- Ca4Pd2Au (R-3m): r2SCAN mean atomic volume 25.3 Å^3/atom
- Hf2PdNi3Al2 (P-4m2), neutral Al-on-Hf antisite, 32-atom cell: r2SCAN DOS near E_F (about ±0.4 eV) 0.566 states/eV per atom
- Cs2SnCl6 (P-3m1), (10-10)-oriented surface, slab thickness = 12.5 Å: HSE06 calculated band gap E_g 4.24 eV [experiment: bulk Cs2SnCl6 (vacancy-ordered double perovskite, Fm-3m): band gap 3.9 eV]
- Ca2PbBr6 (C2/m): r²SCAN+D3(BJ) mean atomic volume 33.5 Å^3/atom
- CoNiSi (Pnma), (1 1 0)-oriented surface, slab thickness = 7.3 Å: PBEsol workfunction 4.81 eV
- V3Ga2 (P4/mbm), (1 0 0)-oriented surface, slab thickness = 9.8 Å: PBEsol surface formation energy 2.60 J/m^2
- Zn2WO4 (C2/c), (0 0 1)-oriented surface, slab thickness = 8.7 Å: PET-MAD-S 1.6 (machine-learned potential) (remark: doubtful: the cells may differ in a second way, such as a distortion that only some of them made, so their differences needn't come from the stated change) surface formation energy 0.77 J/m^2
- Cd4S2TeSe (I-4): r2SCAN harmonic average of the effective mass of holes over crystal directions 0.298 m₀, Hill shear modulus 15.73 GPa, E_Hill 42.94 GPa, mixing energy relative to Cd2SSe and Cd2STe in the I-42d structure 4.721 meV per atom, VRH Poisson's ratio 0.365, longitudinal wave speed c_L in a polycrystal 3.754 km/s